Calculated properties

## ordered Mg₀.₅Cd₀.₅Se₀.₅S₀.₅ (P1, triclinic)
r2SCAN+D3(BJ) results
remark: doubtful
directionally averaged hole effective mass (harmonic mean): 0.599 m_0

## RbLiMgCl4 (I4mm)
DFT (PBEsol) results
directionally averaged hole effective mass (harmonic mean): 1.213 m_0

## ordered Sn₀.₂Ge₀.₈Se₀.₄Te₀.₆ (Cm, monoclinic)
BLYP results
remark: doubtful: the gap is so narrow that the bands may be inverted
directionally averaged hole effective mass (harmonic mean): 0.105 m_0

## AsIn₂PSe₈ (P1, triclinic)
rVV10 results
remark: doubtful: the gap is so narrow that the bands may be inverted
directionally averaged hole effective mass (harmonic mean): 0.471 m_0

## Pb5SSe2Te2 (R-3m)
DFT (PBEsol) results
remark: doubtful
directionally averaged hole effective mass (harmonic mean): 0.113 m_0

## Mo₃S₅Te (Cm, monoclinic)
mBEEF results
directionally averaged hole effective mass (harmonic mean): 0.892 m_0

## Fr₂S₂Se (Cmc2₁, orthorhombic)
DFT (r2SCAN) results
directionally averaged hole effective mass (harmonic mean): 3.340 m_0
highest zone-center phonon frequency of the computed cell: 377.7 1/cm
mixing energy relative to Fr₂Se₃ and Fr₂S₃ in the Cmc21 structure: -1.229 meV atom⁻¹

## ordered MgBiAs₀.₅P₀.₅ (C2, monoclinic)
TPSS results
remark: doubtful: the gap is so narrow that the bands may be inverted
directionally averaged hole effective mass (harmonic mean): 0.111 m_0

## ordered Sc₀.₂₅Ga₀.₂₅Al₀.₅N (Pmm2, orthorhombic)
DFT (PBEsol) results
remark: doubtful
directionally averaged hole effective mass (harmonic mean): 0.899 m_0

## CsRbGeBr2Cl2 (I4mm)
DFT (PBEsol) results
directionally averaged hole effective mass (harmonic mean): 0.135 m_0
highest zone-center phonon frequency of the computed cell: 202.1 1/cm
G_VRH: 7.55 GPa
polycrystalline Young's modulus (Hill): 20.05 GPa
stiffness matrix element C11: 43.50 GPa
stiffness matrix element C12: 3.74 GPa

## Mg4ZnSe5 (R3m)
r2SCAN+D4 results
directionally averaged hole effective mass (harmonic mean): 0.531 m_0

## Cd4S2SeTe (I-42m)
r2SCAN+rVV10 results
directionally averaged hole effective mass (harmonic mean): 0.269 m_0

## CaO₆PbW (P312, trigonal)
r2SCAN+rVV10 results
directionally averaged hole effective mass (harmonic mean): 3.759 m_0

## PtS₃Se₃Sn₂ (P1, triclinic)
r2SCAN+rVV10 results
directionally averaged hole effective mass (harmonic mean): 0.489 m_0
highest zone-center phonon frequency of the computed cell: 318.6 1/cm
mixing energy relative to Sn₂PtSe₆ and Sn₂PtS₆ in the P3̄1m structure: 3.280 meV atom⁻¹

## Ba3Lu2Se6 (I4/mmm)
DFT (PBEsol) results
directionally averaged hole effective mass (harmonic mean): 0.522 m_0
G_VRH: 15.71 GPa
polycrystalline Young's modulus (Hill): 42.08 GPa
stiffness matrix element C11: 74.16 GPa
stiffness matrix element C12: 39.36 GPa

## KNaRbSb (F4̄3m, cubic)
SCAN+rVV10 results
directionally averaged hole effective mass (harmonic mean): 0.399 m_0